- WO3 (Pm-3m): RPBE calculated largest spacing between adjacent energy levels near the Fermi level 0.521 eV, calculated occupied-unoccupied gap 0.521 eV [measured: WO3 (P21/c): band gap = 2.7 eV (n-type)]
- Sr3Ti2SnO9 (P4/mmm, tetragonal), fluorine replacing oxygen (site 1 of 4), 1/18 substitution: r2SCAN (remark: doubtful: the moment doesn't fit the electron count, so bands are partly filled on this k-mesh) calculated largest spacing between adjacent energy levels near the Fermi level 2.314 eV, calculated occupied-unoccupied gap 0.000 eV
- cristobalite SiO2 (P4_12_12, tetragonal): LDA calculated largest spacing between adjacent energy levels near the Fermi level 5.588 eV, calculated occupied-unoccupied gap 5.588 eV [measured: SiO2 (phase not stated): band gap = 9.0 eV (indirect)]
- In3Ga4AlP8 (Pm, monoclinic): LDA calculated largest spacing between adjacent energy levels near the Fermi level 0.760 eV, calculated occupied-unoccupied gap 0.760 eV